{"formula": "3C-SiC", "case": "Si-site Fe (Fe_Si), 3C polytype, charge +1, spin 1/2, about D2d symmetry, nucleus: Si with 4 C at 1.88 to 1.92 Å, 3.09 Å from the atom with the most spin, mean of 4 alike", "xc": "PBEsol on HSE06 geometries", "remark": "the ground state is unsure; may be spin-contaminated; not a gapped ground state in this method; the isotropic part lacks core polarization", "isotropic hyperfine interaction with the ²⁹Si nucleus [MHz]": -14.3, "²⁹Si anisotropic hyperfine parameter b (with A∥ = a + 2b) [MHz]": -2.07}
{"formula": "diamond cubic Si", "sg": "Fd-3m", "case": "Au on Si's site next to interstitial Mn, charge -1, spin 5/2, about C3v symmetry, nucleus: Si with 4 Si at 2.36 Å, 4.51 Å from the atom with the most spin, mean of 3 alike", "xc": "r2SCAN on HSE06 geometries", "remark": "sensitive to the k-mesh; the isotropic part lacks core polarization", "isotropic hyperfine interaction with the ²⁹Si nucleus [MHz]": -2.44, "²⁹Si anisotropic hyperfine parameter b (with A∥ = a + 2b) [MHz]": -0.19}